First-principles data

Calculations on a vacancy on the O sublattice in Ba4 Bi2 O1 (space group I4mm) with DD-RSH-CAM (remark: further charges may be stable) yield a double donor level (+1/+2) above Ev of 0.16 eV and a double donor level (+1/+2) below Ec of 0.96 eV.
Calculations on the 193Ir Mössbauer spectrum of YIrSb (space group Pnma) with r2SCAN meta-GGA yield an Ir quadrupole splitting of 1.63 mm/s, a Vzz(Ir) of 10.4 ×10²¹ V/m² and an asymmetry parameter of the electric field gradient at Ir of 0.31.
With r2SCAN meta-GGA, we obtain for recoil-free γ-ray resonance absorption by iridium-193 in Bi1 Ir1 S1 (space group Pca2_1) an Ir quadrupole splitting of -1.18 mm/s, a Vzz(Ir) of -7.20 ×10²¹ V/m² and an asymmetry parameter of the electric field gradient at Ir of 0.61.
Calculations on ZnCrTeO6 (space group P-31c) with r2SCAN+SOC yield a magnetic anisotropy energy density of 0.061 MJ/m³ and an E_MCA of 0.037 meV per magnetic atom.
With r2SCAN+SOC, we obtain for LaYCu2O2S2 (space group P4mm) an intrinsic Saa(900 K) of -594 uV/K and an undoped thermopower at 900 K with ∇T along c of -806 uV/K.
With r2SCAN meta-GGA, we obtain for recoil-free γ-ray resonance absorption by gold-197 in Au1 Ba1 Mg11 (space group C2/m) an Au quadrupole splitting of -0.46 mm/s, a Vzz(Au) of -4.28 ×10²¹ V/m² and an asymmetry parameter of the electric field gradient at Au of 0.24.
With r2SCAN meta-GGA, we obtain for recoil-free γ-ray resonance absorption by iridium-193 in Au2 Ba6 Ir1 Pt1 (space group R3) an Ir quadrupole splitting of -0.19 mm/s, a Vzz(Ir) of -1.22 ×10²¹ V/m² and an asymmetry parameter of the electric field gradient at Ir of 0.00.
Calculations on C18H11IN2O (space group P-1) with r2SCAN+rVV10 shifted to the HSE06 gap yield an Abbe coefficient of 5.3.
With r2SCAN+rVV10, we obtain for Au1 Cs1 Pu1 Se3 (space group Cmcm) an absolute value of eQV_zz/h at the gold nucleus of 153 MHz and a highest-frequency Au NQR line of 76.9 MHz.
Calculations on PdSn3 on GaAs(110) with r2SCAN meta-GGA yield an interface energy of 0.62 J/m².
Calculations on the Ca(111)/Mo2C(101) interface with r2SCAN+rVV10 yield an interfacial cleavage energy of 2.40 J/m², a work of adhesion (limited to the metal's work of cohesion) of 1.05 J/m² and a contact angle of 0 degrees.
Calculations on the 193Ir Mössbauer spectrum of Cu2IrIn (space group P4/mmm) with r2SCAN meta-GGA yield an Ir quadrupole splitting of -1.84 mm/s, a Vzz(Ir) of -11.9 ×10²¹ V/m² and an asymmetry parameter of the electric field gradient at Ir of 0.00.
With r2SCAN+U, we obtain for Fe1 O5 Sc1 Sr2 (space group Cmc2_1) an rms vibrational amplitude of strontium along a single axis at T = 298 K of 0.078 Å, an rms vibrational amplitude of iron along a single axis at T = 298 K of 0.070 Å, an rms vibrational amplitude of scandium along a single axis at T = 298 K of 0.070 Å and an rms vibrational amplitude of oxygen along a single axis at T = 298 K of 0.082 Å.
With r2SCAN+SOC, we obtain for Co1 Ir2 Ti3 (space group P4/mmm) a magnetic anisotropy energy density of -0.35 MJ/m³ and an E_MCA of -0.19 meV per magnetic atom.
Calculations on Li (space group Im-3m) with revPBE yield a vL of 5.91 km s⁻¹, a S-wave velocity VS of 2.88 km s⁻¹ and a T_Debye of 312 K. When it is measured, the longitudinal speed of sound is 6000 m/s, or 6 km/s, the transverse speed of sound is 2.8 km/s and the Debye temperature is 344 K (calorimetric, limit T to 0 K).
With r2SCAN+rVV10, we obtain for MgHg2Cl6 (space group P-1) a Vzz(Hg) of -37.5 ×10²¹ V/m² and an asymmetry parameter of the electric field gradient at Hg of 0.11.
Calculations on the 197Au Mössbauer spectrum of CaLaRhAu (space group Amm2) with r2SCAN meta-GGA yield an Au quadrupole splitting of 1.71 mm/s, a Vzz(Au) of 15.6 ×10²¹ V/m² and an asymmetry parameter of the electric field gradient at Au of 0.46.
Calculations on Cl6 Tl2 V1 (space group I4/mmm) with HSE06 hybrid DFT yield a theoretical VBM–CBM gap of 1.82 eV.
Calculations on O6 Rh1 Sb1 Sr1 (space group P312) with r2SCAN shifted to the HSE06 gap yield a direct optical absorption coefficient α at λ = 589 nm of 22 per μm.
Calculations on Cl6 Co1 Fr2 (space group Fm-3m) with r2SCAN+U+rVV10 yield a formation energy of -1.35 eV per atom.
With r2SCAN+rVV10, we obtain for a film of Pd2Ge(10-10) on RuSi(100) (remark: this method failed a lab check: work of separation) a work of separation (WoS) of 3.13 J/m².
Calculations on an interstitial Zn atom in ZB GaAs with HSE06 hybrid DFT yield a ZPL energy for hole capture by the +1 charge state of 0.96 eV, a lattice reorganization energy λ (h⁺ capture, initial q = +1) of 0.12 eV, a PL band maximum ħω_max for radiative capture of a VBM hole in charge state +1 of 0.83 eV and a photoluminescence linewidth at 300 K for recombination of a valence-band hole with the defect in charge state +1 of 0.19 eV.
Calculations on Pd2 Pt1 Rh1 (space group P4/mmm) with r2SCAN meta-GGA yield a Vzz(Pt) of -2.70 ×10²¹ V/m² and an asymmetry parameter of the electric field gradient at Pt of 0.00.
Calculations on Au2 Hf1 Zn3 (space group P6/mmm) with r2SCAN meta-GGA yield an absolute value of eQV_zz/h at the gold nucleus of 128 MHz and a highest-frequency Au NQR line of 63.8 MHz.
With r2SCAN meta-GGA, we obtain for F3 Rh1 (space group Fd-3m) a hole effective mass including the polaron correction of 8.3 mₑ.
Calculations on recoil-free γ-ray resonance absorption by iridium-193 in Ba2 Ir1 Pt3 Sn4 (space group P-4m2) with r2SCAN meta-GGA yield an Ir quadrupole splitting of 0.30 mm/s, a Vzz(Ir) of 1.93 ×10²¹ V/m² and an asymmetry parameter of the electric field gradient at Ir of 0.00.
With r2SCAN with HSE06 band edges, we obtain for substitutional Ru on the Hf site in o-HfO2 (space group Pca2_1) (optimal growth conditions for forming the defect) a formation energy for EF in the middle of the band gap of 1.34 eV.
Calculations on substitutional Ni on the Si site in a-Si3N4 with HSE06 hybrid DFT (remark: this method missed its lab check in oxides; a learned potential made the glass) yield a standard deviation over sites of the vertical charge transition level above the VBM, charge -1 to -2 of 0.30 eV, a standard deviation over sites of the vertical charge transition level above the VBM, charge -2 to -1 of 0.22 eV and a standard deviation over sites of the vertical charge transition level above the VBM, charge -3 to -2 of 0.50 eV.
With r2SCAN meta-GGA, we obtain for La4IrPtAu2 (space group P2/m) a Vzz(Ir) of -5.92 ×10²¹ V/m², an asymmetry parameter of the electric field gradient at Ir of 0.27, an absolute value of eQV_zz/h at the iridium nucleus of 117 MHz, a highest-frequency Ir NQR line of 59.1 MHz, a Vzz(Pt) of -6.85 ×10²¹ V/m² and an asymmetry parameter of the electric field gradient at Pt of 0.01.
Calculations on C2 Sc1 Y2 (space group C2/m) with r2SCAN meta-GGA yield a 4d-projected electron count per Y site in the occupied bands of 1.9, a 3d-projected electron count per Sc site in the occupied bands of 1.6, a 2p-projected electron count per C site in the occupied bands of 3.4 and an occupied C 2p band centre relative to the VBM of -1.37 eV.
Calculations on Au1 Nb5 Pd4 (space group P4/mmm) with r2SCAN meta-GGA yield a Vzz(Au) of -18.8 ×10²¹ V/m², an asymmetry parameter of the electric field gradient at Au of 0.00, an absolute value of eQV_zz/h at the gold nucleus of 249 MHz and a highest-frequency Au NQR line of 125 MHz.
With r2SCAN with HSE06 band edges, we obtain for a vanadium-on-La antisite defect in I1 La1 O9 V2 (space group Pbcm) (equilibrated with the crystal's decomposition phases) an energy of formation for net charge +1 with the electron chemical potential at the VBM of 0.85 eV, an energy of formation for net charge 0 with the electron chemical potential at the VBM of 3.12 eV and an energy of formation for net charge -1 with the electron chemical potential at the VBM of 6.24 eV.